Calculated properties

* MgNb2S4 (Pnnm), (010) surface, ending in half a plane of Mg over 2 S, from the bulk band edges: HSE06 ionization potential 2.40 eV